First-principles data

Formula & Space group & Functional & Remark & Top optical phonon [cm-1] \\
\hline
CdBeSSe & P3m1 & GGA-PBE & without LO-TO splitting & 505 \\